Calculated properties

Formula; Space group; Case; experimental value; Functional; Calculated band gap [eV]
Ba2ZnIn; -; (110) film, ~14 Å thick, outermost Ba replaced by Sr; -; HSE03; 0.00
W2Mo; Cmcm; (001) surface, 6.7 Å film; -; PBEsol; 0.00
tetragonal CaSn2S3(110); I4/mmm, tetragonal; 5.7-Å-thick slab; -; HSE06; 2.26
tetragonal ZnTe(100); P42/mnm, tetragonal; 18.5-Å-thick slab; bulk ZnTe (F-43m): band gap = 2.26 eV (bulk); HSE06; 2.47
tetragonal TiAu2Cu(110); P4/mmm, tetragonal; 4.2-Å-thick slab; -; r2SCAN; 0.00
MgTe; R-3m; sheet, 1 layer; bulk MgTe (phase not stated): band gap = 3.5 eV (approximate value); GW (G₀W₀@r2SCAN); 4.98
Pd5Se; C2/m; (100) surface, 7.7 Å film; -; r2SCAN; 0.00
orthorhombic NaH3O2; Pbca, orthorhombic; sheet, layer count 1; -; MS1; 4.80
HfTeSe4; C2/m; sheet, 1 layer; -; HSE03+SOC; 1.24
orthorhombic Pb2CdS3(001); Cmcm, orthorhombic; 5.8-Å-thick slab; -; HSE06; 2.20
cubic RhInBi(110); F-43m, cubic; 6.8-Å-thick slab; -; LDA; 0.00
orthorhombic RbBa2TaO5(100); Immm, orthorhombic; 8.1-Å-thick slab; -; HSE06; 3.45
tetragonal Ni5Ga2Si(100); I4/mmm, tetragonal; 9.1-Å-thick slab; -; HSE06; 0.00
rhombohedral Hf2InC(11-20); R3m, rhombohedral; 4.9-Å-thick slab; bulk Hf2InC (211 MAX phase, P63/mmc): band gap = 0 eV (a metal, no gap); HSE12s; 0.00
cubic ScZrZn2(110); Fm-3m, cubic; 9.3-Å-thick slab; -; LDA; 0.00
Ta3Al; -; (010) film, ≈10-Å-thick layer, indices in the ordered crystal's lattice basis; -; HSE06; 0.00
orthorhombic Zr3Pt3AlGa2; Amm2, orthorhombic; -; -; r2SCAN; 0.00
monoclinic Al4BN2As3; Cm, monoclinic; -; -; HSE06; 0.00
CsCl-type MgTb; -; -; -; HSE06; 0.00
monoclinic MgTl2Cl4(010); C2/m, monoclinic; 9.5-Å-thick slab; -; MS0; 3.91
orthorhombic VW2Si6(001); C222, orthorhombic; 19.3-Å-thick slab; -; TASK; 0.00
UPb2TeO8; P21/c; (001) surface, 7.9 Å film; -; r2SCAN; 2.06
tetragonal RbK2PtO4(100); I-4m2, tetragonal; 6.3-Å-thick slab; -; r2SCAN; 0.00
tetragonal ordered Cd0.2Hg0.8S0.2Se0.8(100); I-4m2, tetragonal; 8.6-Å-thick slab; -; vdW-DF2; 0.54